Compound  Space group  System  Theory  Result
trigonal Mo2ZrVSe8  P-3m1  -  RPBE  net moment 0.10 μB per atom
Ta5NbC2N4  Cm  +3% uniaxial strain along [001]  r2SCAN  longest distance from Ta to its first shell of neighbours 2.229 Å; mean transverse strain -0.723 %